CrLi2NiO4 [Cmmm] / r²SCAN+U / maximum local magnetic moment 1.78 μB / saturation magnetization 0.00 T / energy advantage of parallel spin alignment over the best alternative arrangement -6 meV per magnetic atom
H9LaOs [P-6m2] / r2SCAN / volume 7.9 Å³ per atom